DFT results

## TaNb2C (P63/mmc)
HSE06 results
mean atomic volume: 15.2 Å³/atom

## Co₄Ti₃Fe (Im3̄m)
r²SCAN results
formation energy from the elements: -0.34 eV atom⁻¹

## KNaTl₂I₄ (P2/m), -3% uniaxial deformation along [100]
LDA results
mean atomic volume: 37.4 Å³/atom

## Cu₂CdSiS₄ (Pc)
HSE06 results
lowest optical-branch frequency at the BZ center (negative for an imaginary mode): 55.55 cm-1

## Pd7Al (Fm-3m)
r²SCAN results
electron-phonon interaction constant lambda: 0.330
average distance an electron travels between collisions at 300 K: 6.307 nm

## Sn3S2Se (Immm)
PET-MAD-S 1.6 (machine-learned potential) results
formation energy from the elements: -0.42 eV atom⁻¹

## Heusler ScPd₂Sn (Fm3̄m)
PBEsol results
formation energy from the elements: -0.91 eV atom⁻¹

## RbN3 (P4/mmm), on the lattice of KN3
PBEsol results
calculated Eg: 3.71 eV

## Pb₆SiO₈ (F4̄3m), fixed Sn₆SiO₈ cell
DD-r2SCANH results
threshold energy for strong absorption (10 per micrometer): 4.370 eV
reflectance (589 nm): 14.54 %
optical constant n at 589 nm: 2.233
extinction coefficient k at 589 nm: 0.000
optical constant n at 193 nm: 2.301
extinction coefficient k at 193 nm: 2.074

## Ca₂MgTe₃ (P3̄m1)
PBEsol results
total (electronic + ionic) dielectric constant: 14.9

## TiPtSi (F4̄3m)
DSH results
calculated Eg: 1.51 eV

## Re₂MoS₅Te (Cm)
optB86b-vdW results
D(E) averaged from about 0.4 eV below to about 0.4 eV above EF: 0.448 states/eV per atom

## Zr₄Ti₄SiGe₃ (I4mm)
r²SCAN results
remark: without LO-TO splitting
highest Γ-point phonon frequency: 346 cm-1

## CaRhZn (Imma)
r²SCAN results
intrinsic resistivity at 300 K: 25.9 μΩ cm

## Mg₄Hg₃O₇ (I4/mmm)
PBEsol results
mean atomic volume: 11.9 Å³/atom

## GaSnSe₃ (P3̄1m), (0001) plane strained biaxially by +1.5%
HSE06+D3(BJ) results
calculated smallest direct gap: 1.053 eV
E(ε) − E(0): 4.962 meV atom⁻¹
mean in-plane normal stress in the tension-positive convention: 2.184 GPa

## Al₂BiAsTe₄ (P2/m)
PBEsol results
D(E) averaged from about 0.2 eV below to about 0.2 eV above EF: 0.469 states/eV per atom

## V₂CSn (R3̄m)
SG4 results
D(E) averaged from about 0.2 eV below to about 0.2 eV above EF: 1.029 states/eV per atom
average Fermi velocity: 3.015 10⁵ m/s

## Ga₄PN₂Sb (Pm)
PBEsol results
remark: doubtful: it relaxed to a cell whose proportions differ from the given one's by over 8%
mean atomic volume: 16.3 Å³/atom

## Rb2PbZnF6 (Fm-3m)
vdW-DF results
calculated smallest direct gap: 4.973 eV

## MoWGe₄ (Cmmm)
r2SCAN+SOC results
mean atomic volume: 15.1 Å³/atom

## LiRuSb₂O₆ (R3)
PBEsol results
formation energy from the elements: -1.30 eV atom⁻¹

## Mg₂PbSiSb₄ (I4̄)
HISS results
calculated smallest direct gap: 1.179 eV
hole effective mass (harmonic mean over directions): 0.243 m_0

## TiSSe (P2₁/m)
r2SCAN+rVV10 results
mean atomic volume: 20.8 Å³/atom

## Ba₂LaNbO₆ (C2/m), -1% uniaxial deformation along [100]
PBEsol results
E(ε) − E(0): 0.774 meV atom⁻¹
σ (uniaxial, tension positive): -1.571 GPa

## Cd₂PbSe₂S₂ (Fmm2)
PBEsol results
G_VRH: 12.25 GPa
Hill-averaged Young's modulus: 31.33 GPa
Poisson's ratio (Voigt–Reuss–Hill average): 0.279
polycrystalline longitudinal sound velocity: 2.657 km s⁻¹
polycrystalline shear wave velocity: 1.470 km s⁻¹

## ZnSnO₃ (C2/m)
r²SCAN results
lowest optical-branch frequency at the BZ center (negative for an imaginary mode): 76.94 cm-1
average lattice thermal conductivity at 300 K: 13.37 W/(m K)
lattice thermal conductivity (κxx + κyy + κzz)/3 at 300 K with one isotope per element: 13.69 W/(m K)

## Cs3TaS2Se2 (Fmm2), +2% biaxial strain in the (001) plane, other dimensions held
r²SCAN results
remark: without LO-TO splitting
highest Γ-point phonon frequency: 429 cm-1

## KZn₂AlS₄ (I4̄2m)
r²SCAN results
formation energy from the elements: -1.11 eV atom⁻¹

## Ba2GaNbO6 (Fm-3m)
HISS results
calculated Eg: 5.57 eV

## Ga5SbAs4 (I-4)
PBEsol results
remark: without LO-TO splitting
highest Γ-point phonon frequency: 258 cm-1

## Lu2MnCo2 (Immm), on the lattice of Y2MnCo2
PBEsol results
remark: without LO-TO splitting
highest Γ-point phonon frequency: 218 cm-1